formula	system	theory	remark	E_seg relative to a substitutional site in bulk NiSi (negative if bound) [eV]
B_Si at the (111) twin boundary of MnP-type NiSi	solute replacing Si at 1.6 Å from the GB plane, coverage of 1 atom per 1.14 nm²	r²SCAN	not checked against measurements	0.21